rearranged form of amorphous HfO2 with F, then modified (added HF: 6.7 per nm²), recoil ejection of HfF5 from the surface, kick along the outward normal to the group HfF5 as a whole with ligands that it shared with its neighbours, which has 2 Hf-F and 3 F-Hf bonds to the surface and whose Hf lies 1.62 Å below the highest atom, 1.19 nm² cell at 0 K, one trajectory after a recoil of 12.83 eV; r2SCAN molecular dynamics (remark: may be off, as the trajectory didn't conserve energy well; a learned potential made the glass); magnetic moment summed over the atomic spheres of the HfF₅ at 17.8 fs 0.00 Bohr magnetons; magnetic moment summed over the atomic spheres of the HfF₅ at 37.3 fs 0.00 Bohr magnetons; magnetic moment summed over the atomic spheres of the HfF₅ at 58.3 fs 0.00 Bohr magnetons; magnetic moment summed over the atomic spheres of the HfF₅ at 79.3 fs 0.00 Bohr magnetons; magnetic moment summed over the atomic spheres of the HfF₅ at 101.8 fs 0.00 Bohr magnetons; magnetic moment summed over the atomic spheres of the HfF₅ at 125.8 fs 0.00 Bohr magnetons